Computed values

According to DFT-r2SCAN, Hf2Ta4N3 (P42/mnm) has a film strain on (001) diamond for the best lattice match with symmetry preserved of 2.8 %, an area of the smallest commensurate cell on diamond(001) with at most 2% strain of 108 Å², an epitaxial strain on diamond (001) (best simple symmetry-preserving lattice match) of 2.8 % and an in-plane strain ε at the optimal simple epitaxial match with diamond(001) of 2.8 %.

At the DFT-r2SCAN level, YPaC2 (No. 141) shows a film strain on (001) diamond for the best lattice match with symmetry preserved of 1.0 %, an area of the smallest commensurate cell on diamond(001) with at most 2% strain of 25 Å², an epitaxial strain on diamond (001) (best simple symmetry-preserving lattice match) of 1.0 % and an in-plane strain ε at the optimal simple epitaxial match with diamond(001) of 1.0 %.